Simulation summary

Task: estimate the r²SCAN molecular dynamics result for one impact of a neutral 15 eV Ar atom on bromine-terminated silicon (100) in the 2×1 reconstruction (one Br at each end of every dimer) (incident along the normal, on a line that passes 0.93 Å from Br 2.1 Å above the top and 0.70 Å from Si at the top, slab at 0 K, depths below the host's highest atom, negative above it) (remark: one trajectory, not a mean).
Answer: projectile kinetic energy Ek at time 51 fs 5.82 eV, projectile kinetic energy Ek at time 63.3 fs 5.61 eV, projectile kinetic energy Ek at time 76 fs 4.83 eV, projectile kinetic energy Ek at time 90.4 fs 2.91 eV, projectile kinetic energy Ek at time 123.4 fs 3.69 eV and projectile kinetic energy Ek at time 138.4 fs 3.72 eV

Task: estimate the r²SCAN molecular dynamics result for one impact of a neutral 35 eV Ar atom on bare W(110) (incident along the normal, aimed at a point 0.1 Å from the highest W atom, on a line that passes 0.10 Å from W at the top and 1.48 Å from W 2.1 Å below the top, slab at 0 K, depths below the host's highest atom, negative above it) (remark: one trajectory, not a mean).
Answer: projectile kinetic energy Ek at time 33 fs 14.23 eV, projectile kinetic energy Ek at time 40.4 fs 16.75 eV, projectile kinetic energy Ek at time 47.6 fs 17.15 eV and projectile kinetic energy Ek at time 54.7 fs 17.22 eV

Task: estimate the r²SCAN molecular dynamics result for one impact of a neutral 42 eV Ar atom on (0001) plane of graphite (normal impact on a slab at 0 K, aimed 0.1 Å off center in the widest gap between top atoms, with top C atoms 1.32 and 1.36 Å off the incident axis, signed depth from the topmost host atom, negative outward) (remark: the total energy wasn't well conserved; one trajectory, not a mean).
Answer: projectile kinetic energy Ek at time 57.5 fs 1.95 eV, projectile kinetic energy Ek at time 73.4 fs 3.93 eV, projectile kinetic energy Ek at time 88.4 fs 5.09 eV and projectile kinetic energy Ek at time 101.1 fs 5.34 eV

Q: What does r²SCAN molecular dynamics give for one impact of a neutral 15 eV Ar atom on rearranged amorphous Si₃N₄ with NH₂ and NH groups (incident along the normal, aimed at a point 0.1 Å from the highest Si atom, on a line that passes 0.60 Å from H 0.7 Å above the top and 0.66 Å from N at the top, slab at 0 K, depths below the host's highest atom, negative above it) (remark: the total energy wasn't well conserved; one trajectory, not a mean; a learned potential made the glass)?
A: The projectile kinetic energy Ek at time 1.3 fs is 15.01 eV, the projectile kinetic energy Ek at time 8.8 fs is 14.95 eV, the projectile kinetic energy Ek at time 16.3 fs is 14.13 eV, the projectile kinetic energy Ek at time 24.8 fs is 10.01 eV, the projectile kinetic energy Ek at time 29 fs is 7.22 eV and the projectile kinetic energy Ek at time 36.1 fs is 4.32 eV.

Q: What does r²SCAN molecular dynamics give for one impact of a neutral 14.3 eV Xe atom on bare Pt(111) surface (impact at 45° to the surface normal on a slab at 0 K, incoming line at perpendicular distances of 1.34 and 1.03 Å from two uppermost Pt atoms, depth positive below the highest host atom and negative above) (remark: one trajectory, not a mean)?
A: The projectile kinetic energy Ek at time 1.3 fs is 14.36 eV, the projectile kinetic energy Ek at time 16.5 fs is 14.40 eV, the projectile kinetic energy Ek at time 30.6 fs is 14.43 eV, the projectile kinetic energy Ek at time 44.7 fs is 14.34 eV, the projectile kinetic energy Ek at time 59 fs is 13.89 eV and the projectile kinetic energy Ek at time 73.6 fs is 12.73 eV.

Q: What does r²SCAN molecular dynamics give for one impact of a neutral 50 eV Ar atom on fluorinated (1̄11) surface of monoclinic HfO₂ with 18.3 fluorine atoms per square nanometer (normal impact, in-plane distance from the aim point 1.14 Å for F (height 1.0 Å) and 1.30 Å for Hf (depth 0.5 Å), sample at 0 K, depths referenced to the topmost host atom, negative outward) (remark: one trajectory, not a mean)?
A: The projectile kinetic energy Ek at time 0.6 fs is 50.02 eV, the projectile kinetic energy Ek at time 4.6 fs is 49.95 eV, the projectile kinetic energy Ek at time 8.7 fs is 49.01 eV, the projectile kinetic energy Ek at time 12.9 fs is 44.03 eV, the projectile kinetic energy Ek at time 17.4 fs is 35.27 eV and the projectile kinetic energy Ek at time 22.4 fs is 28.74 eV.

Q: What does r²SCAN molecular dynamics give for one impact of a neutral 25 eV Ar atom on a-SiO₂ (free OH areal density 1.4 nm⁻²) (incident along the normal, on a line that passes 0.34 Å from O 0.6 Å below the top and 1.46 Å from Si 1.2 Å below the top, slab at 0 K, at the moment of the greatest force on the projectile) (remark: the total energy wasn't well conserved; one trajectory, not a mean; a learned potential made the glass)?
A: The E_kin,proj is 10.43 eV.